First-principles data

low-density amorphous structure of InGaZnO4 at 4.75 grams per cubic centimetre, O atom (neighbours Ga at 1.86 Å (which has 4 O), Ga at 1.95 Å (4 O), In at 2.05 Å (5 O)), quenched sample no. 1, free of defects, convolved with a 1 eV broadening function, energies calibrated on the observed peak of ZnO
functional: r2SCAN with half a core hole
remark: not checked against measurements; a learned potential made the glass
peak cross-section of the O K-edge absorption (1st of 2 peaks): 1.18 Mb
peak cross-section of the O K-edge absorption (2nd of 2 peaks): 1.11 Mb